DFT results

Calculations on In2Al5As4Sb3 (space group R3m) with HSE06 yield a mean electron mass of 0.09 m_e.
Calculations on CaCsAt3 (space group #194) with HLE17 yield a mean electron mass of 1.07 m_e.
Calculations on Ca2NaAsO (space group #123) with mBJ yield a mean electron mass of 0.33 m_e.
Calculations on GaMg2AgO4 (space group #121) with PBEsol yield a mean electron mass of 0.27 m_e.
Calculations on ScGaAl2N4 (space group R3m) with LAK yield a mean electron mass of 1.85 m_e.
Calculations on Ga2AgLiSe3Te (space group #1) with vdW-DF-cx yield a mean electron mass of 0.14 m_e.
With PBEsol, we obtain for BaSrSn (space group P4/nmm) a mean electron mass of 0.64 m_e.
Calculations on CsAsN2 (space group Fd-3m) with LAK yield a mean electron mass of 0.18 m_e.
With PBEsol, we obtain for Rb2K2SeSO6 (space group #156) (remark: doubtful) a mean electron mass of 2.55 m_e.
Calculations on ordered SrSb2.5As0.5 (space group #8) with HISS yield a mean electron mass of 0.20 m_e.
With BLYP+D3(BJ), we obtain for AlGaNP (space group #26) a mean electron mass of 0.28 m_e.
Calculations on Cu2ScLaO2Te2 (space group #99) with TASK yield a mean electron mass of 0.98 m_e.
Calculations on SnSi4C5 (space group Imm2) with AK13 yield a mean electron mass of 0.33 m_e.
With optPBE-vdW, we obtain for ordered LaAlTe0.5Se1.5 (space group #6) a mean electron mass of 0.88 m_e.
Calculations on Cd6Te5Se (space group #8) with LDA (remark: doubtful: the gap is so narrow that the bands may be inverted) yield a mean electron mass of 0.03 m_e.
Calculations on AlAsO4 (space group #63) with PBEsol yield a mean electron mass of 0.39 m_e.